First-principles data

Task: estimate the MACE-MPA-0 (machine-learned potential) result for HfAgZn2 (Fm-3m, cubic) (in the LaAgZn2 lattice).
Answer: bulk modulus B 16 GPa

Q: What does HSE06 give for Ir4Mg3Si (I4/mmm, tetragonal)?
A: The bulk modulus B is 195 GPa.

Task: estimate the r²SCAN result for TaMoW2Co8 (P3m1, trigonal).
Answer: bulk modulus B 298 GPa

Q: What does PBEsol give for Rh2ZnNiBi8 (I4/mmm, tetragonal)?
A: The bulk modulus B is 82 GPa.

Task: estimate the MACE-MPA-0 (machine-learned potential) result for VNi2Ga (P4/mmm, tetragonal).
Answer: bulk modulus B 166 GPa

Task: estimate the PET-OMat-S (machine-learned potential) result for Hf4AuC2As (P-6m2, hexagonal).
Answer: bulk modulus B 163 GPa

Task: estimate the PET-OMat-S (machine-learned potential) result for CdHgSi2P4 (I-4, tetragonal).
Answer: bulk modulus B 75 GPa

Q: What does PET-OMat-S (machine-learned potential) give for Ti2FeIr2PdTl2 (P-4m2, tetragonal)?
A: The bulk modulus B is 165 GPa.

Task: estimate the r²SCAN result for SnSi4 (I41/amd, tetragonal).
Answer: bulk modulus B 82 GPa

Q: What does MACE-MPA-0 (machine-learned potential) give for Ni7Hg (Fm-3m, cubic)?
A: The bulk modulus B is 177 GPa.

Q: What does PBEsol give for CaCoNiSn2 (I-4m2, tetragonal)?
A: The bulk modulus B is 80 GPa.

Task: estimate the HSE12s result for SrIn (Cmcm, orthorhombic).
Answer: bulk modulus B 27 GPa

Task: estimate the PET-OMat-S+D3(BJ) (machine-learned potential) result for Cu2CdSiTe4 (Aem2, orthorhombic).
Answer: bulk modulus B 54 GPa

Q: What does MACE-MPA-0 (machine-learned potential) give for V3MoC4 (P4/mmm)?
A: The bulk modulus B is 329 GPa.

Task: estimate the r²SCAN result for CdPbCl6 (R-3, rhombohedral).
Answer: bulk modulus B 25 GPa

Q: What does PET-OMAD-S (machine-learned potential) give for Sc2Au2Zn3 (C2/m, monoclinic)?
A: The bulk modulus B is 104 GPa.

Task: estimate the MACE-MPA-0 (machine-learned potential) result for CrNi6Si (P4/mmm).
Answer: bulk modulus B 200 GPa

Task: estimate the PBEsol result for Cr2ZnGa (I4/mmm, tetragonal) (remark: doubtful).
Answer: bulk modulus B 102 GPa

Q: What does PET-OMat-S (machine-learned potential) give for FeIr9Cu2 (P4/mmm)?
A: The bulk modulus B is 273 GPa.

Q: What does HSE06 give for Pt3In (I4/mmm, tetragonal)?
A: The bulk modulus B is 211 GPa.

Q: What does r²SCAN give for Mg2La2Sb2C (I4/mmm, tetragonal)?
A: The bulk modulus B is 58 GPa.

Task: estimate the MACE-MPA-0 (machine-learned potential) result for GdKSe2 (R-3m) (on the lattice of GdTlSe2).
Answer: bulk modulus B 33 GPa

Task: estimate the SevenNet-l3i5 (machine-learned potential) result for Ti4CdSb (P-6m2).
Answer: bulk modulus B 121 GPa

Task: estimate the SevenNet-l3i5 (machine-learned potential) result for Hf3Zr3FeBi2 (P-62m, hexagonal).
Answer: bulk modulus B 112 GPa

Task: estimate the SevenNet-0 (machine-learned potential) result for Y4Ni4Ga (C2/m).
Answer: bulk modulus B 84 GPa

Task: estimate the PET-OMat-S (machine-learned potential) result for Ni6InGaN (P42/mmc).
Answer: bulk modulus B 172 GPa

Q: What does r²SCAN give for Mg4STe3 (P3m1)?
A: The bulk modulus B is 41 GPa.

Task: estimate the MACE-MPA-0 (machine-learned potential) result for HfNi7 (P-6m2).
Answer: bulk modulus B 181 GPa

Q: What does SevenNet-l3i5 (machine-learned potential) give for Sr2CuAuO4 (C2/m, monoclinic)?
A: The bulk modulus B is 79 GPa.

Task: estimate the PBEsol result for LiCoC2O6 (R-3).
Answer: bulk modulus B 89 GPa

Task: estimate the PBEsol result for RbLiZnTe2 (I-4m2, tetragonal).
Answer: bulk modulus B 23 GPa

Task: estimate the LDA result for Li6AsP (P-6m2, hexagonal).
Answer: bulk modulus B 42 GPa